DFT results

At the HSE level, magnesium gallate (space group R3m) shows a theoretical smallest direct band-gap energy Eg,dir of 4.36 eV and a theoretical band gap including spin-orbit coupling of 4.36 eV.